DFT results

rev-vdW-DF2 gives the band of the antisymmetric Si-O stretch of O bonded to two Si (one mode per cell) at the reacting site before the step O-H* + O-SiMe2(NMe2)* → (O)2SiMe2* + HNMe2 (earlier: SiMe2(NMe2)2 binds at O-H and loses NMe2 as HNMe2) on amorphous SiO2 slab bearing 4.1 OH per square nanometer of surface (lateral cell size 1.5 nm²) (remark: not checked against measurements; one small patch, and a learned potential made the glass) an IIR per cell (E ⊥ surface) of 240 km/mol.

DFT-PBEsol predicts that the band of the antisymmetric stretch of H bonded to Mo and Si (mixed with the symmetric stretch of H bonded to Mo and Si; 2 modes per cell) at the reacting site before the step SiH3* → SiH2* + H* (earlier: SiH4 dissociates at its bond to H) on clean Mo(110) (lateral cell size 1.1 nm²) (remark: not checked against measurements) has an IIR per cell (E ⊥ surface) of 1.3 km/mol.

DFT-PBEsol gives the band of the bend of OH bonded to two Hf (the highest in wavenumber of 4 such; 2 modes per cell) at the reacting site after the step (O)2HfCl2* + H2O → (O)2HfCl(OH)* + HCl (earlier: HfCl4 binds at O-H and loses Cl as HCl, then the grafted group loses Cl as HCl to another O-H) on hydroxylated monoclinic HfO2(-111), with 2.3 terminal OH and 2.3 bridging OH per nm² (1.3 nm² cell) (remark: not checked against measurements; the product may have lower forms) an IIR per cell (E ⊥ surface) of 0.5 km/mol.

r2SCAN+rVV10 gives the band of the rock of SiH2 bonded to Ge and Si (mixed with the motion of the slab's own bonds; one mode per cell) at the reacting site before the step SiH2* → SiH* + H* (bridging neighbouring atoms of two dimers in one row (Si and Ge)) on otherwise clean Si(001)-(2×1) surface (lateral cell size 2.4 nm²) (remark: not checked against measurements) an IIR per cell (E ⊥ surface) of 0.5 km/mol.

DFT-PBEsol predicts that the band of the bend of OH bonded to two Al (the 2nd highest in wavenumber of 3 such; 5 modes per cell) at the reacting site after the step O-H* + (O)2MoF4* → (O)3MoF3* + HF (earlier: MoF6 binds at O-H and loses F as HF, then the grafted group loses F as HF to another O-H) on hydroxylated α-Al2O3(0001) surface with 15.3 bridging OH groups per nm² (lateral cell size 1.4 nm²) (remark: not checked against measurements; the product may have lower forms; rough, from few k-points) has an in-plane IR intensity per cell (x + y) of 860 km/mol.

rev-vdW-DF2 predicts that the band of the bend of OH bonded to Ga and In (the 3rd highest in wavenumber of 4 such; 2 modes per cell) at the reacting site before the step O-H* + O-AlCl2* → (O)2AlCl* + HCl (earlier: AlCl3 monomer binds at O-H and loses Cl as HCl) on amorphous InGaZnO4 slab bearing 6.9 OH per square nanometer of surface (lateral cell size 1.2 nm²) (remark: not checked against measurements; one small patch, and a learned potential made the glass; other bonds also changed, which the equation doesn't show) has an IIR per cell (E ⊥ surface) of 14 km/mol.

rev-vdW-DF2 gives the band of the N-C stretch of CH2 bonded to N and Ru (mixed with the N-C stretch of CH3 bonded to N; one mode per cell) at the reacting site after the step NMe2* → MeN=CH2* + H* (earlier: NMe2 is adsorbed alone) on clean Ru(0001) (lateral cell size 1.0 nm²) (remark: not checked against measurements; the product may have lower forms) an IIR per cell (E ⊥ surface) of 1.3 km/mol.

HSE06-D3(BJ) gives the band of the bend of CH bonded to two C and Ru (mixed with the C-C stretch of CH bonded to two C and Ru; the 2nd highest in wavenumber of 4 such; 2 modes per cell) at the reacting site after the step N-H* + RuCp2 → N-Ru(C5H5)* + CpH on β-Si3N4(0001) with 6.0 NH2/nm² and 6.0 NH/nm² (lateral cell size 1.5 nm²) (remark: not checked against measurements; the product may have lower forms) an IIR per cell (E ⊥ surface) of 0.1 km/mol.